Simulation summary

[HSE06@PBE] calcite-type AlBO₃, under biaxial strain of -1.5% in the (0001) plane: calculated band gap Eg = 8.0 eV
[DFT (PBEsol)] Ba2FeSnO6 (Pmmm): mean density of states in a window of roughly ±0.4 eV centred on EF = 0.118 states/eV per atom, spin polarization near EF = -18.30 %, largest local spin magnetic moment μ_spin = 3.210 μ_B, total energy with respect to the P4/mmm structure = -0.65 meV atom⁻¹